Calculated properties

PET-MAD-S 1.6 (machine-learned potential) predicts that ZrMoCS (P63mc) (P3m1 order with 100% unlike pairs) has a volume of 14.1 Å^3/atom. DFT (PBE) gives GaAl3N4 (R-3m) (+0.75% biaxial strain in the (11-20) plane) a volume of 8.9 Å^3/atom.